{"compound": "Ca6Se3O2", "space_group": "C2/m", "system": "-1% biaxial strain in the (001) plane", "method": "LDA", "calculated bandgap energy [eV]": 0.00}